At the DD-PBE0 on HSE06 geometries level, a V(Zr) center in monoclinic zirconium(IV) oxide (P21/c, No. 14) (charge -1, spin 1/2, about C1 symmetry, nucleus: Zr with 7 O at 2.04 to 2.39 Å, 3.34 Å from the atom with the most spin) (remark: the state is in doubt; the isotropic part lacks core polarization) shows a b(⁹¹Zr) (axial hf coupling, A∥ = a + 2b) of -0.20 MHz.